Computed values

* amorphous form of InGaZnO₄, In atom (neighbours O at 2.15, 2.15, 2.19, 2.19, 2.23 and 2.24 Å; nearest metal Ga at 2.96 Å; 4.83 Å from the defect) at an O vacancy (charge +1; the missing O was bonded to 1 In, 1 Ga and 1 Zn; nearest metals Ga at 1.7 Å, Zn at 2.1 Å, In at 2.2 Å, Zn at 2.8 Å and Zn at 3.0 Å): LAK on r2SCAN geometries (remark: not checked against measurements; a learned potential made the glass; the isotropic part lacks core polarization; this form is never the stable one in HSE06) isotropic ¹¹⁵In hyperfine coupling 30.0 MHz, principal ¹¹⁵In hyperfine value (smallest in size) 28.6 MHz, principal ¹¹⁵In hyperfine value (middle in size) 28.7 MHz, principal ¹¹⁵In hyperfine value (largest in size) 32.7 MHz